Formula; Space group; System; Method; Work function [eV]
(001) La3Pt3P2 surface; Cmcm, no. 63; 7.7 Å thick film; r2SCAN+SOC; 3.85
(010) AgCu6 surface; Immm, no. 71; 3.5 Å thick film; HSE06 hybrid DFT; 4.46